DFT results

The recoil ejection of GeCl from the surface of Ge(100)-(2×1), with one Cl on each dimer atom (kick 25° from the outward normal at a random open azimuth to the group GeCl as a whole, which has 3 Ge-Ge bonds to the surface and whose Ge lies 2.03 Å below the highest atom, 1.28 nm² cell at 0 K) was studied in r²SCAN molecular dynamics (remark: not checked against measurements), where its kinetic energy left in the outward centre-of-mass motion of GeCl2 once free of the surface, estimated for a recoil of 6.356 eV equals 0.27 eV, its kinetic energy left in the outward centre-of-mass motion of GeCl2 once free of the surface, estimated for a recoil of 7.013 eV equals 0.78 eV and its kinetic energy left in the outward centre-of-mass motion of GeCl2 once free of the surface, estimated for a recoil of 7.781 eV equals 1.09 eV.